DFT results

- Nb3CN2 in R32, Hf substituting for Nb (site 1 of 2), 1 in 24: r2SCAN+SOC (remark: doubtful: it includes the strain energy of another functional's geometry) ΔE_sub -0.79 eV